Calculated properties

Si(100)-(2×1), with one F on each dimer atom, etch step (*Si)2(*SiF)SiF + HF(g) → (*Si)2SiF2 + *SiHF (HF breaking the Si-Si dimer bond; biaxially strained by -2%), 1.14 nm² cell by r2SCAN+rVV10 (remark: its k-points omit Γ, so the gap may be too wide) -> slab HOMO energy vs. vacuum before the reaction step -6.60 eV, slab conduction band minimum (CBM) including surface states, relative to vacuum, before reaction -5.20 eV
clean AlN(11-20) surface, neutral Ge atom on Al's site, computational cell spanning 1.07 nm^2 by r2SCAN+rVV10 (remark: its k-points omit Γ, so the gap may be too wide; the reference has a trapped carrier, so it depends on that one's depth) -> highest occupied level of the slab (with Ge in the third atomic layer, relative to vacuum) -3.41 eV, lowest unoccupied level of the slab (with Ge in the third atomic layer, relative to vacuum) -2.45 eV, highest occupied level of the slab (with Ge in the fourth atomic layer, relative to vacuum) -3.27 eV, lowest unoccupied level of the slab (with Ge in the fourth atomic layer, relative to vacuum) -2.51 eV